When CoLa4Pd3 (space group Pmm2) is calculated with r2SCAN meta-GGA, the nearest-neighbour La–Co distance is 2.83 Å, the smallest palladium–palladium separation d_min is 2.97 Å, the nearest-neighbour Co–Pd distance is 3.02 Å and the nearest-neighbour La–Pd distance is 3.06 Å. When Ba8Rh3S (space group R-3m) is calculated with r2SCAN+rVV10, the electronic density of states at the Fermi level N(E_F) is 0.53 per eV per atom. We ran r2SCAN+rVV10 on DyHo2Li3Te6 (space group C2/m) and found that its CBM effective mass is 0.39 m_0. We ran r2SCAN with spin–orbit coupling on Br8RaSr3 (space group I4/mmm) and found that its spin-orbit-induced spin splitting in the valence band is 0.00 meV, its valence-band spin-splitting constant is 0.00 eV Å, its CB spin splitting is 0.00 meV and its k-linear conduction-band spin-splitting coefficient is 0.00 eV Å.